r2SCAN+rVV10 run on vacuum-separated Hf₀.₅Zr₀.₅O₂ (1̄01) slab containing 8 cation layers and constructed from the monoclinic structure (space group P21/c), alternating Hf and Zr planes, 1 O adsorbed as peroxide on each surface per 35 Å² cell (remark: not checked against measurements) finished: effective coordination number in cation layer 7 (counted from the face with the higher vacuum level) = 7.2, effective coordination number in cation layer 8 (counted from the face with the higher vacuum level) = 5.2
r2SCAN+rVV10 run on a free-standing (001) film of 12 cation layers cut from polar orthorhombic (Pca21) ZrO2, polar axis c, bare, faces named by its polarization as cut (remark: not checked against measurements; the film left that phase as it relaxed, and what it became depends on the search) finished: effective coordination number in cation layer 7 (counted from the polarization's positive face) = 6.7, effective coordination number in cation layer 8 (counted from the polarization's positive face) = 6.7, effective coordination number in cation layer 9 (counted from the polarization's positive face) = 6.8, effective coordination number in cation layer 10 (counted from the polarization's positive face) = 6.8, effective coordination number in cation layer 11 (counted from the polarization's positive face) = 6.7, effective coordination number in cation layer 12 (counted from the polarization's positive face) = 5.3
r2SCAN+rVV10 run on free-standing (112) slab of tetragonal (P42/nmc) HfO₂ with 8 cation layers, indices defined for lattice constants 3.6, 3.6, 5.2 Å, nothing adsorbed (remark: not checked against measurements; it may have no barrier to the lower form; only metastable) finished: effective coordination number in cation layer 7 (counted from the face with the higher vacuum level) = 6.6, effective coordination number in cation layer 8 (counted from the face with the higher vacuum level) = 5.2